First-principles data

Crystal & Symmetry & Method & Formation energy [eV per atom] \\
\hline
AgYSe$_2$ & P-42$_1$m & DFT (PBEsol) & -1.23 \\
In2S2Te & Immm & TM & -0.44 \\